r2SCAN with HSE06 band edges run on half-Heusler SnAuSc, B(Sn) center, in the growth that favours it most finished: E_f(q = +1, EF = E_VBM) = 4.07 eV, E_f(q = 0, EF = E_VBM) = 3.53 eV, E_f(q = -1, EF = E_VBM) = 3.56 eV
r2SCAN+rVV10 with HSE06 band edges run on ottemannite Sn2S3, Va(S) center, site 4c at 0.28 0.25 0.71, in the growth that favours it most (remark: further charges may be stable) finished: E_f(q = +2, EF = E_VBM) = 0.58 eV, E_f(q = 0, EF = E_VBM) = 1.22 eV
r2SCAN+U run on monoclinic TaVO4 (tantalum vanadium oxide) [C2/m], (010) surface plane, terminated by a half layer of TaVO4, with TaVO4 beneath finished: sphere-integrated magnetic moment of the topmost vanadium atoms = 1.45 μ_B
r²SCAN run on ordered zinc-blende In0.5Ga0.5As, Be diffusing interstitially, q=+2 finished: (0 0 1) in-plane migration barrier = 0.95 eV
r2SCAN+U run on inverse spinel Ga2NiO4 [Imma], (110) surface plane, terminated by a half layer of Ga, with NiGaO4 beneath, from the bulk band edges finished: ionisation energy = 6.0 eV
HSE run on YAgTe2 [P-421m], (001) surface, ending in 2 Te over Y, from the bulk band edges finished: ionisation energy = 5.1 eV
r2SCAN with HSE06 band edges run on polar orthorhombic ZrO2, O(i) center, in the growth that favours it most finished: E_f(q = 0, EF = E_VBM) = 2.66 eV, E_f(q = -1, EF = E_VBM) = 5.18 eV, E_f(q = -2, EF = E_VBM) = 6.98 eV
r2SCAN with HSE06 band edges run on monoclinic BaMoO6Se [P21/c], Va(O) center, site 4e at 0.11 0.61 0.0 (remark: further charges may be stable; From another starting structure this defect rearranged the whole cell, so a lower form exists, its energies are upper limits, and its levels may be wrong) finished: ZPL (h⁺ capture at q = 0) = 2.45 eV, reorganization energy for hole capture by the q = 0 defect = 0.98 eV, average phonon energy ⟨ħω⟩ for hole trapping at a defect of charge 0 = 61 meV, classical activation energy for non-radiative capture of a hole by the defect with charge 0 = 0.55 eV, luminescence band maximum for radiative capture of a hole by the defect with charge 0 = 1.47 eV, emission linewidth at 300 K for hole capture by the 0 charge state = 0.63 eV
r²SCAN run on cubic intermetallic Cu2MnIn [Fm-3m], (110) surface plane, Cu2MnIn-terminated, with Cu2MnIn beneath finished: displacement of surface copper atoms away from the middle of the slab = -0.09 Å, displacement of surface manganese atoms away from the middle of the slab = 0.01 Å, displacement of surface indium atoms away from the middle of the slab = 0.21 Å
r²SCAN run on cubic MnV4Se8 (manganese vanadium selenide) [F-43m], (100) surface plane, terminated by 2 Se, with 2 Se and 2 V beneath finished: empty surface state depth below EC = 0.17 eV, directionally averaged tensile surface stress = 1.3 N/m
r2SCAN+rVV10 with HSE06 band edges run on rhombohedral SnS2 (tin sulfide) [R-3m], Va(S) center, site 6c at 0 0 0.14 (remark: further charges may be stable) finished: emission linewidth at 300 K for hole capture by the +1 charge state = 0.42 eV
r2SCAN with HSE06 band edges run on Au3ScO6 [P-1], interstitial Sc (remark: further charges may be stable) finished: (+/3+) charge transition level above the VBM = 1.18 eV, (+/3+) charge transition level below the CBM = 1.36 eV
HSE run on CdInPSe [R3m], In vacancy finished: (+/3+) charge transition level above the VBM = 0.51 eV, (+/3+) charge transition level below the CBM = 0.85 eV, (3−/2−) charge transition level above the VBM = 1.31 eV, (3−/2−) charge transition level below the CBM = 0.05 eV
HSE run on alpha-Al2O3 [R-3c], N(O)-Y(Al) (remark: the host may rearrange around N_O–Y_Al(+3)) finished: metastable (2+/3+) charge transition level above the VBM = 1.14 eV, metastable (2+/3+) charge transition level below the CBM = 6.96 eV
HSE run on rhombohedral CoGeTe3 [R-3] finished: theoretical monolayer energy gap = 0.99 eV
r²SCAN run on wurtzite GaN [P63mc], As on N's site next to C on Ga's site (remark: As_N–C_Ga can rearrange into a lower defect) finished: complex binding energy (energy cost of separating the pair) for As(N)^{•} + C(Ga)^{••} → (As(N)-C(Ga))^{•••} = 1.45 eV